{"compound": "thermal ALD of Al3Ta on Al-terminated Al3Ta(110) from Ta((CH3)3CN)(N(CH3)2)3, then Al(C2H5)3", "system": "doses: 10 Pa for 2 s then 100 Pa for 10 s, with 5 s purges", "method": "a mean-field microkinetic model on RPBE//rev-vdW-DF2 (worse than guessing on published processes)", "remark": "this model missed its lab check; growth from the precursor alone may be false; the model has no sink for the precursor's carbon, so any that stays limits growth; no growth of Al3Ta; that may be false, as this functional puts deposition too far uphill; not yet steady", "net growth per cycle (GPC) of Al at 200 °C [atoms/nm²]": 0.056, "net growth per cycle (GPC) of Ta at 200 °C [atoms/nm²]": 0.00}
{"compound": "thermal ALD of CuAl2 on Al-terminated θ-CuAl2(001) from [Cu(Me-amd)]2, then Al(N(CH3)2)3, then H2", "system": "doses: 10 Pa for 2 s then 100 Pa for 10 s then 100 Pa for 10 s, with 5 s purges, Me-amd: N,N'-dimethylacetamidinate", "method": "a mean-field microkinetic model on optB88-vdW//rev-vdW-DF2 (worse than guessing on published processes)", "remark": "this model missed its lab check; growth from the precursor alone may be false; the precursor already loosens a ligand as it lands; the model has no sink for the precursor's carbon, so any that stays limits growth; saturation is unsure, as dense layers rebuild the surface; unlimited, CVD-like growth from an endless supply of gas, off the film's composition, with solid C favoured", "net growth per cycle (GPC) of Al at 300 °C [atoms/nm²]": 0.00, "net growth per cycle (GPC) of Cu at 300 °C [atoms/nm²]": 120, "net growth per cycle (GPC) of Al at 400 °C [atoms/nm²]": 0.00, "net growth per cycle (GPC) of Cu at 400 °C [atoms/nm²]": 13000}